Simulation summary

According to r²SCAN+rVV10, C8H8AgF3N4O3S (space group P-1) has an EFG tensor eigenvalue Vzz for Ag of -15.9 ×10²¹ V/m², an EFG asymmetry (Ag) of 0.27, an EFG tensor eigenvalue Vzz for S of 2.84 ×10²¹ V/m², an EFG asymmetry (S) of 0.21, an absolute value of eQV_zz/h at the sulfur nucleus of 4.76 MHz and a highest S NQR frequency of 2.40 MHz.

According to r2SCAN, Ba4Sn2F (space group I4/mmm) has an EFG tensor eigenvalue Vzz for Sn of -2.69 ×10²¹ V/m², an EFG asymmetry (Sn) of 0.00, an EFG tensor eigenvalue Vzz for F of 0.61 ×10²¹ V/m² and an EFG asymmetry (F) of 0.00.

At the r²SCAN+rVV10 level, Ba8PN3Br4 (space group R-3m) shows an EFG tensor eigenvalue Vzz for P of 1.99 ×10²¹ V/m², an EFG asymmetry (P) of 0.00, an EFG tensor eigenvalue Vzz for N of 0.78 ×10²¹ V/m², an EFG asymmetry (N) of 0.55, an absolute value of eQV_zz/h at the nitrogen nucleus of 0.386 MHz and a highest N NQR frequency of 0.342 MHz.

At the r2SCAN level, ordered Sr0.5Ca0.5Ag (space group Amm2) shows an EFG tensor eigenvalue Vzz for Sr of 0.66 ×10²¹ V/m², an EFG asymmetry (Sr) of 0.95, an absolute value of eQV_zz/h at the strontium nucleus of 4.88 MHz, a highest Sr NQR frequency of 0.750 MHz, an EFG tensor eigenvalue Vzz for Ca of 0.68 ×10²¹ V/m² and an EFG asymmetry (Ca) of 0.51.

At the r2SCAN level, HfZr2NiCu2In3 (space group Amm2) shows an EFG tensor eigenvalue Vzz for Cu of -3.08 ×10²¹ V/m², an EFG asymmetry (Cu) of 0.22, an absolute value of eQV_zz/h at the copper nucleus of 16.4 MHz and a highest Cu NQR frequency of 8.25 MHz.

According to r²SCAN+rVV10, LiAgI2Br6 (space group P-1) has an EFG tensor eigenvalue Vzz for I of 148 ×10²¹ V/m², an EFG asymmetry (I) of 0.09, an absolute value of eQV_zz/h at the iodine nucleus of 2470 MHz and a highest I NQR frequency of 740 MHz.

At the r2SCAN level, CuAgAl (space group P21/m) shows an EFG tensor eigenvalue Vzz for Cu of 1.45 ×10²¹ V/m², an EFG asymmetry (Cu) of 0.98, an absolute value of eQV_zz/h at the copper nucleus of 7.73 MHz, a highest Cu NQR frequency of 4.44 MHz, an EFG tensor eigenvalue Vzz for Ag of -3.29 ×10²¹ V/m² and an EFG asymmetry (Ag) of 0.07.

According to r2SCAN, La3Ag2Zn2Si4 (space group Immm) has an EFG tensor eigenvalue Vzz for Ag of -3.29 ×10²¹ V/m², an EFG asymmetry (Ag) of 0.47, an EFG tensor eigenvalue Vzz for Zn of 2.96 ×10²¹ V/m², an EFG asymmetry (Zn) of 0.66, an absolute value of eQV_zz/h at the zinc nucleus of 8.72 MHz and a highest Zn NQR frequency of 2.44 MHz.

According to r²SCAN+rVV10, Ca2PtSb (space group P21/m) has an EFG tensor eigenvalue Vzz for Sb of -12.0 ×10²¹ V/m², an EFG asymmetry (Sb) of 0.22, an absolute value of eQV_zz/h at the antimony nucleus of 158 MHz and a highest Sb NQR frequency of 46.8 MHz.

According to r2SCAN, Sr(NH2)2 (space group I41/amd) has an EFG tensor eigenvalue Vzz for Sr of -3.96 ×10²¹ V/m², an EFG asymmetry (Sr) of 0.00, an absolute value of eQV_zz/h at the strontium nucleus of 29.2 MHz, a highest Sr NQR frequency of 4.86 MHz, an EFG tensor eigenvalue Vzz for N of -7.75 ×10²¹ V/m² and an EFG asymmetry (N) of 0.80.

According to r²SCAN+rVV10, CsLi2AcBi2 (space group P-3m1) has an EFG tensor eigenvalue Vzz for Cs of -8.47 ×10²¹ V/m², an EFG asymmetry (Cs) of 0.00, an absolute value of eQV_zz/h at the cesium nucleus of 0.703 MHz, a highest Cs NQR frequency of 0.151 MHz, an EFG tensor eigenvalue Vzz for Li of 0.22 ×10²¹ V/m² and an EFG asymmetry (Li) of 0.00.

At the r²SCAN+rVV10 level, C12H12CdI2N6 (space group P-1) shows an EFG tensor eigenvalue Vzz for Cd of 5.61 ×10²¹ V/m², an EFG asymmetry (Cd) of 0.13, an EFG tensor eigenvalue Vzz for I of -21.8 ×10²¹ V/m², an EFG asymmetry (I) of 0.36, an absolute value of eQV_zz/h at the iodine nucleus of 362 MHz and a highest I NQR frequency of 106 MHz.

At the r2SCAN level, La5MgSn3 (space group P63/mcm) shows an EFG tensor eigenvalue Vzz for Mg of -0.75 ×10²¹ V/m², an EFG asymmetry (Mg) of 0.00, an absolute value of eQV_zz/h at the magnesium nucleus of 3.63 MHz, a highest Mg NQR frequency of 1.09 MHz, an EFG tensor eigenvalue Vzz for Sn of -6.49 ×10²¹ V/m² and an EFG asymmetry (Sn) of 0.42.

According to r²SCAN+rVV10, C4H12Cl4FeP (space group P63mc) has an EFG tensor eigenvalue Vzz for Fe of 0.39 ×10²¹ V/m², an EFG asymmetry (Fe) of 0.03, an EFG tensor eigenvalue Vzz for P of 0.046 ×10²¹ V/m² and an EFG asymmetry (P) of 0.00.

According to r²SCAN+U, TmMnO3 (space group Pnma) has an EFG tensor eigenvalue Vzz for Mn of -1.11 ×10²¹ V/m², an EFG asymmetry (Mn) of 0.42, an absolute value of eQV_zz/h at the manganese nucleus of 8.86 MHz and a highest Mn NQR frequency of 2.58 MHz.

According to r2SCAN, LaAg6F12 (space group R-3) has an EFG tensor eigenvalue Vzz for Ag of 8.86 ×10²¹ V/m², an EFG asymmetry (Ag) of 0.11, an EFG tensor eigenvalue Vzz for La of 5.17 ×10²¹ V/m², an EFG asymmetry (La) of 0.00, an absolute value of eQV_zz/h at the lanthanum nucleus of 25.7 MHz and a highest La NQR frequency of 5.52 MHz.